{"formula": "SiSe2", "sg": "I-42d", "xc": "SCAN0", "calculated band gap [eV]": 4.03, "observed": "SiSe2 (phase not stated): band gap 2.4 eV"}